CuMo5 [Cmmm] by EAM (force field) → softest optical mode frequency at q = 0 (negative if unstable) 149.9 cm⁻¹
TiV2CN2 [P3m1] by HSE06 hybrid DFT → θ$_{D}$^el 952.0 K
IrLiTe$_{2}$ [P6$_{3}$/mmc, hexagonal] by SCAN → calculated E$_{g}$ (direct) 0.835 eV
Si$_{2}$CGe [P$\bar{4}$m2, tetragonal] by r2SCAN meta-GGA → electronic density of states near the Fermi level (within about 0.2 eV) 0.123 states/eV per atom, Drude ħω_p (rms average over x, y and z) 2.075 eV, in-plane Drude plasma frequency 2.208 eV, Drude plasma energy ħω_p along the c axis 1.779 eV, ρ$_{0λ}$ averaged over transport directions 62.82 10⁻¹⁶ Ω m², ρλ perpendicular to the c-axis 54.00 10⁻¹⁶ Ω m²
HfCuLiBr$_{6}$ [R3, rhombohedral] by HSE06+D3(BJ) → calculated electronic band gap 3.35 eV
SrBa$_{2}$SO$_{6}$ [Fm$\bar{3}$m, cubic], at a pressure of 3 GPa by DFT-LDA → V/N 12.9 A^3/atom
orthorhombic ZrSrO$_{3}$ [Pnma, orthorhombic], biaxial ε$_{∥}$ = +2%, (001) plane by DFT (PBEsol) (remark: without LO-TO splitting) → top zone-centre optical mode 753 cm⁻¹
AuCaGe [P$\bar{6}$m2, hexagonal] by HSE06 hybrid DFT → softest optical mode frequency at q = 0 (negative if unstable) 103.4 cm⁻¹